Calculated properties

Compound, Space group, System, Theory, Remark, Result
β-trisilicon tetranitride, -, "pair made of O at an interstitial site and C on the N site, lowest-energy structure taken separately for each charge", r2SCAN, not checked against measurements, defect relaxation volume for q = 0 5.0 Å^3
Al (aluminium), Fm3̄m, "migration of the F interstitial, rate-limiting transition state for 3D diffusion, F adjacent to 2 Al", r2SCAN, "rough, from a coarse k-mesh", Ω_rel 14.8 Å^3
HfZrO₄ (hafnium zirconate), Pc, "pair made of H at an interstitial site and Si on the Hf site, alloy with ordered site occupancies, energetically preferred defect structure taken separately for each charge", DD-r²SCAN, not checked against measurements, "defect relaxation volume in charge state -1 at EF = E_VBM 7.5 Å^3; relaxation volume in charge state -1 with the Fermi level at the conduction band minimum 5.3 Å^3; biaxial strain coefficient of the formation energy ((001) plane, tensile strain positive) in charge state -1, Fermi energy at the valence-band maximum -171 meV/%; formation energy strain slope, uniaxial tension ∥ [100], q = -1, EF − E_VBM = 0 -34 meV/%"
Si (elemental silicon), Fd3̄m, "Si-site As at the (111) ISF, 0 charge state, its own carrier present, heavy-doping regime", r²SCAN (VASP), -, relaxation volume Ω_rel in the bulk-like region distant from the fault 0.1 Å^3